DFT results

| compound | space group | case | functional | remark | result |
|---|---|---|---|---|---|
| Ca$_2$TiSnSi$_2$O$_{10}$ | No. 2 | La at the Ca position (La$_\text{Ca}$), under the most favorable growth conditions for the defect | r2SCAN with HSE06 band edges | further charges may be stable | defect formation energy at mid-gap -0.62 eV |
| ScAlN$_2$ | No. 26 | Sc vacancy (V$_\text{Sc}$), under the most favorable growth conditions for the defect | r2SCAN with HSE06 band edges | - | E$_{form}$ at the VBM (q = +3) 2.62 eV; E$_{form}$ at the VBM (q = +2) 3.48 eV; E$_{form}$ at the VBM (q = 0) 6.42 eV; E$_{form}$ at the VBM (q = -1) 7.79 eV; E$_{form}$ at the VBM (q = -2) 9.44 eV; E$_{form}$ at the VBM (q = -3) 11.51 eV |
| CoGe (001) | No. 62 | Ge termination above Co | DFT (r2SCAN) | - | average surface stress (f$_{xx}$ + f$_{yy}$)/2 (positive in tension) 0.5 N/m |
| YB3O6 | Ibam | interstitial Y | r2SCAN with HSE06 band edges | - | (3+/+) level relative to the valence band maximum 3.74 eV; (3+/+) level's depth below the conduction band minimum 3.19 eV; (+/0) level relative to the valence band maximum 5.08 eV; (+/0) level's depth below the conduction band minimum 1.85 eV; (2−/3−) level relative to the valence band maximum 6.00 eV; (2−/3−) level's depth below the conduction band minimum 0.93 eV |
| theta-Al$_2$O$_3$ | - | Si-Hf pair (Si$_\text{Al}$–Hf$_\text{Al}$) | DFT (r2SCAN) | - | lowest energy found at a separation of 4.31 Å relative to the nearest-neighbor pair (charge state +2) -0.07 eV |
| Co$_2$Si | No. 62 | single rhodium impurity atom | DFT (r2SCAN) | it replaces Co | heat of solution ΔH$_{sol}$ at the solubility limit 0.40 eV; misfit volume ΔV 5.0 Å³ per solute atom |
| ordered inverse spinel Mg$_2$TiO$_4$ | - | Al at the Mg position (Al$_\text{Mg}$), site 4a: 0 0.25 0 | r2SCAN with HSE06 band edges | further charges may be stable | unpaired-spin count for q = +1 0.00; unpaired-spin count for q = 0 1 |
| HfTe | No. 187 | - | DFT (r2SCAN) | - | calculated energy band gap 0.00 eV |
| zinc blende BeTe (100) | - | a half layer of Be termination above Te, from the bulk band edges | hybrid DFT (HSE06) | - | electron affinity 2.73 eV |
| HgSnS (100) | No. 11 | Sn termination above 2 S | r2SCAN+rVV10 | - | WF 4.13 eV |
| MnFe$_4$B$_2$P (001) | No. 140 | 2 Fe termination above MnB$_2$ | DFT (r2SCAN) | - | WF 4.09 eV |
| monoclinic LaTaO$_4$ | No. 14 | antisite La on the Ta sublattice (La$_\text{Ta}$) | r2SCAN with HSE06 band edges | further charges may be stable | emission bandwidth at 300 K for electron capture by a center of charge -1 0.82 eV |
| CeIn3 | Pm-3m | (110) surface, ending in 2 In over CeIn | DFT (r2SCAN) | - | WF 3.98 eV |
| Sr6YMn0.25Sc0.75(BO3)6 | P-1 | disordered solid solution | r2SCAN+U | - | mean atomic volume 12.5 Å^3/atom |
| NiAs-type PtSn (10$\bar{1}$1) | - | Pt termination above Sn | DFT (r2SCAN) | - | WF 4.77 eV |
| K$_2$GeAs$_2$ | No. 72 | antisite Ge on the As sublattice (Ge$_\text{As}$) | hybrid DFT (HSE06) | - | (0/−) level relative to the valence band maximum 1.02 eV; (0/−) level's depth below the conduction band minimum 0.56 eV |
| beta-Ga2O3 | C2/m | Br on O's site, site 4i at 0.16 0 0.61, in the growth that favours it most | r2SCAN with HSE06 band edges | further charges may be stable | E$_{form}$ at the VBM (q = 0) 3.21 eV |
| NbPtSe4 | Cm | - | r2SCAN+rVV10 | - | interlayer d-spacing of the bulk 6.23 angstrom; shortest interlayer contact 3.63 angstrom |
| Sc$_{0.5}$Gd$_{1.5}$O$_3$ | No. 206 | configurationally random alloy | DFT (r2SCAN) | - | alloy mixing energy E$_{mix}$ 33.0 meV atom⁻¹; interaction parameter of mixing Ω$_{mix}$ 0.440 eV per shared site; net spin magnetic moment per atom 0.00 Bohr magnetons per atom; calculated density 6.91 g/cm³; relative volume of mixing ΔV$_{mix}$/V$_{Vegard}$ 0.1 % |
| monoclinic HfO$_2$ | No. 14 | Ta-La pair (Ta$_\text{Hf}$–La$_\text{Hf}$) | DFT (r2SCAN) | - | lowest energy found at a separation of 4.54 Å relative to the nearest-neighbor pair (charge state 0) 0.21 eV |
| MgZnS2 | Pmc21 | F on S's site, site 2b at 0.5 0.34 0.87, in the growth that favours it most | r2SCAN with HSE06 band edges | further charges may be stable | defect formation energy at mid-gap 0.91 eV |
| Fe2TbSi2 (101) | I4/mmm, No. 139 | outermost layer Tb, subsurface Fe | DFT (r2SCAN) | - | WF 2.46 eV |
| MgCdTe$_2$ | No. 160 | Mg vacancy (V$_\text{Mg}$) | r2SCAN+rVV10 with HSE06 band edges | - | emission bandwidth at 300 K for electron capture by a center of charge -1 0.36 eV |
| Pt2Al3 | P-3m1 | Al migration by the interstitial mechanism, path: the easiest | r2SCAN on a learned potential's paths | - | diffusion energy barrier 0.71 eV |